r²SCAN+D4 gives GaAlB3N5 (space group R3m) a static εr of 9.7.